DFT results

* rutile O₂Sn [P4₂/mnm], Sn-site Ga, charge 0, spin 1/2, about C2v symmetry, nucleus: Sn with 6 O at 2.05 to 2.09 Å, 4.84 Å from the atom with the most spin, mean of 4 alike: r2SCAN on HSE06 geometries (remark: the isotropic part lacks core polarization) a_iso(¹¹⁹Sn) 20.1 MHz, axial hyperfine parameter b(¹¹⁹Sn) in A∥ = a + 2b -0.46 MHz